Computed values

Calculations on KCuSe (Cmcm, no. 63) (using the KCuS cell parameters) with r²SCAN+D3(BJ)-ATM yield a static dielectric constant of 6.2.